Computed values

crystal	symmetry	case	measured	method	remark	result
CuPt-ordered InGaSb₂	-	(0001) biaxial strain, ε = -1%	-	GGA-PBEsol	-	wavenumber of the lowest-lying optical phonon at the Brillouin zone centre (negative if imaginary) 32.38 1/cm
ZrOSe	F-43m	-	-	MACE-MPA-0 (machine-learned potential)	-	wavenumber of the lowest-lying optical phonon at the Brillouin zone centre (negative if imaginary) -205.2 1/cm
rhombohedral EuZnTe₂	R3̄m	-	-	MACE-MPA-0 (machine-learned potential)	-	wavenumber of the lowest-lying optical phonon at the Brillouin zone centre (negative if imaginary) -33.79 1/cm
monoclinic Ge₂Si₃O₁₀	C2	-	-	rigid-ion Morse (force field)	-	wavenumber of the lowest-lying optical phonon at the Brillouin zone centre (negative if imaginary) 39.99 1/cm
rhombohedral ZrTaNb₂N₄	R3̄m	-	-	MACE-MPA-0 (machine-learned potential)	-	wavenumber of the lowest-lying optical phonon at the Brillouin zone centre (negative if imaginary) -48.86 1/cm
rocksalt LiCl	-	(110) biaxial strain, ε = +2%	unstrained LiCl (Fm-3m): electronic permittivity 2.75; unstrained LiCl (NaCl type, Fm-3m): refractive index 1.662 (at 589 nm, 291 K)	GGA-PBEsol	-	wavenumber of the lowest-lying optical phonon at the Brillouin zone centre (negative if imaginary) 164.1 1/cm; one-third of the trace of the high-frequency dielectric tensor 3.042; mean long-wavelength refractive index 1.744
KCaZrTaO6	F-43m	-	-	GGA-PBEsol	-	wavenumber of the lowest-lying optical phonon at the Brillouin zone centre (negative if imaginary) -180.1 1/cm; one-third of the trace of the high-frequency dielectric tensor 4.912; mean long-wavelength refractive index 2.216; birefringence Δn (n_e − n_o) 0.000
monoclinic Ti₂Mo₉Cu	C2/m	-	-	EAM (force field)	-	wavenumber of the lowest-lying optical phonon at the Brillouin zone centre (negative if imaginary) 119.8 1/cm
tetragonal ZrTiO₄	I4̄m2	(001) biaxial strain, ε = +4.5%	-	GGA-PBE	-	wavenumber of the lowest-lying optical phonon at the Brillouin zone centre (negative if imaginary) -295.9 1/cm; one-third of the trace of the high-frequency dielectric tensor 5.685
tetragonal NbNi₂In	P4/mmm	-	-	PET-OMat-S (machine-learned potential)	-	wavenumber of the lowest-lying optical phonon at the Brillouin zone centre (negative if imaginary) 94.37 1/cm
rhombohedral CdCl₂	R3̄m	-	-	MACE-MPA-0+D3(BJ) (machine-learned potential)	-	wavenumber of the lowest-lying optical phonon at the Brillouin zone centre (negative if imaginary) 120.3 1/cm
In3AlP4	Cm	-	-	PET-OMat-S (machine-learned potential)	-	wavenumber of the lowest-lying optical phonon at the Brillouin zone centre (negative if imaginary) 55.17 1/cm
2H-WS2	P63/mmc	+3% biaxial strain in the (0001) plane	-	rVV10	-	wavenumber of the lowest-lying optical phonon at the Brillouin zone centre (negative if imaginary) 22.99 1/cm
tetragonal Na₂MnNiO₄	I4̄m2	-	-	PET-OMat-S (machine-learned potential)	-	wavenumber of the lowest-lying optical phonon at the Brillouin zone centre (negative if imaginary) 90.27 1/cm
orthorhombic FePI	Pmn2₁	uniaxial strain ε = -2% along [010]	-	MACE-MPA-0 (machine-learned potential)	doubtful: it relaxed to a cell whose proportions differ from the given one's by over 8%	wavenumber of the lowest-lying optical phonon at the Brillouin zone centre (negative if imaginary) 66.31 1/cm
trigonal Cd₂Mg₂S₃Te	P3m1	-	-	GGA-PBE	-	wavenumber of the lowest-lying optical phonon at the Brillouin zone centre (negative if imaginary) 26.57 1/cm
orthorhombic Mg₃CdCu₄O₈	Amm2	-	-	SevenNet-0 (machine-learned potential)	-	wavenumber of the lowest-lying optical phonon at the Brillouin zone centre (negative if imaginary) 59.90 1/cm
orthorhombic SnSrHf₂O₆	Pmm2	-	-	MACE-MPA-0 (machine-learned potential)	-	wavenumber of the lowest-lying optical phonon at the Brillouin zone centre (negative if imaginary) 49.02 1/cm
trigonal CSi₃	P3m1	-	-	GGA-PBEsol	-	wavenumber of the lowest-lying optical phonon at the Brillouin zone centre (negative if imaginary) 94.64 1/cm
akimotoite (MgSiO₃)	-	(0001) biaxial strain, ε = +3%	-	BLYP	-	wavenumber of the lowest-lying optical phonon at the Brillouin zone centre (negative if imaginary) 242.1 1/cm
δ-TiN	-	(001) biaxial strain, ε = +3.6%	-	LDA	-	wavenumber of the lowest-lying optical phonon at the Brillouin zone centre (negative if imaginary) 440.1 1/cm
cubic La₃Tl	Pm3̄m	-	-	GGA-PBE	-	wavenumber of the lowest-lying optical phonon at the Brillouin zone centre (negative if imaginary) 33.85 1/cm
trigonal InGa₃TeSe₃	P3m1	-	-	PET-OMAD-S+D3(BJ) (machine-learned potential)	-	wavenumber of the lowest-lying optical phonon at the Brillouin zone centre (negative if imaginary) 22.33 1/cm
tetragonal TaW₂	I4/mmm	-	-	EAM (force field)	-	wavenumber of the lowest-lying optical phonon at the Brillouin zone centre (negative if imaginary) 145.0 1/cm
tetragonal LiPbN	P4₂/mmc	-	-	GGA-PBEsol	-	wavenumber of the lowest-lying optical phonon at the Brillouin zone centre (negative if imaginary) -86.58 1/cm
tetragonal Ba₂PbSnO₆	P4/mmm	-	-	MACE-MPA-0 (machine-learned potential)	-	wavenumber of the lowest-lying optical phonon at the Brillouin zone centre (negative if imaginary) -69.56 1/cm
trigonal CoCuAl	P3m1	-	-	EAM (force field)	doubtful: it relaxed to a cell whose proportions differ from the given one's by over 8%	wavenumber of the lowest-lying optical phonon at the Brillouin zone centre (negative if imaginary) 88.91 1/cm
TiSiO4	F-43m	-	-	SevenNet-l3i5 (machine-learned potential)	-	wavenumber of the lowest-lying optical phonon at the Brillouin zone centre (negative if imaginary) 30.25 1/cm
B2 NiAl	-	(001) biaxial strain, ε = -1.5%	-	EAM (force field)	-	wavenumber of the lowest-lying optical phonon at the Brillouin zone centre (negative if imaginary) 325.3 1/cm
orthorhombic Mg₂ZnGe	Cmcm	-	-	SevenNet-0 (machine-learned potential)	doubtful: it relaxed to a cell whose proportions differ from the given one's by over 8%	wavenumber of the lowest-lying optical phonon at the Brillouin zone centre (negative if imaginary) 55.75 1/cm
trigonal Sn₆O	P3̄1c	-	-	MACE-MPA-0 (machine-learned potential)	-	wavenumber of the lowest-lying optical phonon at the Brillouin zone centre (negative if imaginary) -189.2 1/cm
Ga2AlP3	P3m1	-	-	GFN1-xTB (tight binding)	-	wavenumber of the lowest-lying optical phonon at the Brillouin zone centre (negative if imaginary) 66.72 1/cm